{"formula": "Si: the Si(001) surface with 1 B, 1 P and 1 H added, and 1 Si removed, structure 7283dc", "xc": "PBEsol", "energy from the start [eV]": -0.67}